Calculations on HfRuC (space group P-62m) with DFT-r2SCAN yield a density of states at the Fermi level with spin-orbit coupling of 0.43 per eV per atom and a cohesive energy with SOC of 6.92 eV/atom. Calculations on V2Pt3 (space group I4/mmm) with DFT-r2SCAN yield a density of states at the Fermi level with spin-orbit coupling of 0.63 per eV per atom and a cohesive energy with SOC of 5.54 eV/atom. With r2SCAN+rVV10, we obtain for ordered LaTe0.25Se0.25S0.5 (space group P2/m) a density of states at the Fermi level with spin-orbit coupling of 0.37 per eV per atom. With DFT-r2SCAN, we obtain for Ca2Ni4InSb3 (space group P-4m2) a density of states at the Fermi level with spin-orbit coupling of 0.55 per eV per atom. With DFT-r2SCAN, we obtain for Ra2AcIrO6 (space group R-3) a density of states at the Fermi level with spin-orbit coupling of 0.14 per eV per atom. With DFT-r2SCAN, we obtain for Ba2Pt4SnSb3 (space group P-4m2) a density of states at the Fermi level with spin-orbit coupling of 0.46 per eV per atom. Calculations on Ti2MoSb (space group P4/mmm) with DFT-r2SCAN yield a density of states at the Fermi level with spin-orbit coupling of 0.66 per eV per atom. Calculations on ZrIr2Si2 (space group P4/nmm) with DFT-r2SCAN yield a density of states at the Fermi level with spin-orbit coupling of 0.55 per eV per atom and a cohesive energy with SOC of 6.52 eV/atom. With DFT-r2SCAN, we obtain for TaPd2Cu (space group I4/mmm) a density of states at the Fermi level with spin-orbit coupling of 0.42 per eV per atom. Calculations on Hf4NiP (space group P4/mcc) with DFT-r2SCAN yield a density of states at the Fermi level with spin-orbit coupling of 0.76 per eV per atom and a cohesive energy with SOC of 6.02 eV/atom. Calculations on Ti4Ir2N (space group Fd-3m) with DFT-r2SCAN yield a density of states at the Fermi level with spin-orbit coupling of 0.82 per eV per atom and a cohesive energy with SOC of 6.36 eV/atom. With r2SCAN+rVV10, we obtain for CaGa2Bi2 (space group R-3m) a density of states at the Fermi level with spin-orbit coupling of 0.07 per eV per atom. With DFT-r2SCAN, we obtain for La6IrIn3 (space group Pnnm) a density of states at the Fermi level with spin-orbit coupling of 0.72 per eV per atom. Calculations on Ba3BiPd2O9 (space group C2/c) with DFT-r2SCAN yield a density of states at the Fermi level with spin-orbit coupling of 0.28 per eV per atom. With r2SCAN+rVV10, we obtain for CaIr4Bi12 (space group Im-3) a density of states at the Fermi level with spin-orbit coupling of 0.26 per eV per atom. With DFT-r2SCAN, we obtain for Sr3PdSn3Ge2 (space group P-62m) a density of states at the Fermi level with spin-orbit coupling of 0.35 per eV per atom. Calculations on AuNpI6 (space group C2/m) with r2SCAN+rVV10 yield a density of states at the Fermi level with spin-orbit coupling of 0.25 per eV per atom. With DFT-r2SCAN, we obtain for Y3AuZn2 (space group P4/mmm) a density of states at the Fermi level with spin-orbit coupling of 0.69 per eV per atom. With DFT-r2SCAN, we obtain for HfTiCN (space group R3m) a density of states at the Fermi level with spin-orbit coupling of 0.30 per eV per atom and a cohesive energy with SOC of 7.26 eV/atom. With DFT-r2SCAN, we obtain for Co2RuIr (space group I-4m2) a density of states at the Fermi level with spin-orbit coupling of 1.14 per eV per atom and a cohesive energy with SOC of 5.33 eV/atom. Calculations on Y2RhSn2 (space group C2/m) with DFT-r2SCAN yield a density of states at the Fermi level with spin-orbit coupling of 0.47 per eV per atom. With DFT-r2SCAN, we obtain for La6RhIr2 (space group C2/c) a density of states at the Fermi level with spin-orbit coupling of 0.75 per eV per atom and a cohesive energy with SOC of 5.19 eV/atom. With DFT-r2SCAN, we obtain for Ta2Au (space group P4_2/mnm) a density of states at the Fermi level with spin-orbit coupling of 0.78 per eV per atom. With DFT-r2SCAN, we obtain for BaIrN (space group P4_2/mmc) a density of states at the Fermi level with spin-orbit coupling of 0.33 per eV per atom. Calculations on Co2WGa (space group P4/mmm) with DFT-r2SCAN yield a density of states at the Fermi level with spin-orbit coupling of 0.32 per eV per atom. Calculations on CrSnS2 (space group Cm) with r2SCAN+rVV10 yield a density of states at the Fermi level with spin-orbit coupling of 0.26 per eV per atom. With r2SCAN+rVV10, we obtain for ordered Ba3AsI1.5Cl0.5 (space group C2/m) a density of states at the Fermi level with spin-orbit coupling of 0.39 per eV per atom. With r2SCAN+rVV10, we obtain for La7SnCl12 (space group R-3) a density of states at the Fermi level with spin-orbit coupling of 0.09 per eV per atom. Calculations on TlAgSbBr6 (space group P-31c) with r2SCAN+rVV10 yield a density of states at the Fermi level with spin-orbit coupling of 0.48 per eV per atom. With r2SCAN+U, we obtain for CuPtAsO6 (space group C2/c) a density of states at the Fermi level with spin-orbit coupling of 0.38 per eV per atom. With r2SCAN+rVV10, we obtain for Th2Ga2Te (space group R-3m) a density of states at the Fermi level with spin-orbit coupling of 0.44 per eV per atom. Calculations on Mg11Ir2 (space group I-43m) with DFT-r2SCAN yield a density of states at the Fermi level with spin-orbit coupling of 0.42 per eV per atom and a cohesive energy with SOC of 2.66 eV/atom.